hexagonal Si₃N₄ (P6₃/m), β-Si₃N₄ structure, equibiaxial tensile strain in the (112̄0) plane, out-of-plane lattice relaxed by r²SCAN (remark: past the peak, where the crystal may have given way; past the first instability in r2SCAN) => interatomic distance of the most elongated Si-N neighbor pair at 21% applied biaxial strain 2.082 Å